[RPBE] Li₃InGa in R3m: elastic stiffness constant C33 = 79.00 GPa, elastic stiffness constant C44 = 21.42 GPa